formula  space group  system  theory  WF [eV]
ZrNi3Zn2  P-3m1  (10-10) surface, 7.2 Å film  PBEsol  3.56